First-principles data

An O atom (bonded to 1 In, 1 Ga and 2 Zn; 3.09 Å from the defect) at interstitial H (charge -1; as H on metal; nearest metals Zn at 1.7 Å, Zn at 1.9 Å, Zn at 2.1 Å, Ga at 2.7 Å and Zn at 2.7 Å) in low-density a-InGaZnO4 model with ρ = 5.53 g·cm⁻³ was studied in HSE06 on r²SCAN geometries (remark: such values missed their lab check; a learned potential made the glass; usually not the lowest form at this charge), where its ¹⁷O quadrupole coupling constant (C_Q) equals 2.34 MHz.